First-principles data

BaPdInGa [R3m] | DFT-r2SCAN | density: 6.583 g/cm³ | mean distance to the nearest neighbour: 2.891 Å | lattice constant a: 4.514 Å | lattice constant c: 18.36 Å | mean distance from the In site to its 6 nearest neighbours: 2.865 Å
Pb3CdSn2Se6 [Amm2] | DFT-PBEsol | lowest optical phonon at the zone centre (negative if imaginary): -32.98 cm⁻¹
Ca6GeO8 [Fm-3m], on the lattice of Sr6GeO8 | DD-r2SCANH | calculated band gap: 4.6 eV
scheelite-type BaWO4 [I41/a] | DFT-r2SCAN | volume: 17 Å³ per atom
Cd2Ge2As3P [C2] | DFT-HSE06 | hole mass (harmonic mean over directions): 0.110 m_e | energy of mixing from CdGeP2 and CdGeAs2 in the I-42d structure: 2.883 meV/atom
KGaPH [P3m1] | evGW@r2SCAN | calculated band gap: 3.6 eV
MgZn3Se2Te2 [Pm] | AM05 | hole mass (harmonic mean over directions): 0.238 m_e
Ge4SSe2Te [P4/mmm] | BLYP | volume: 26 Å³ per atom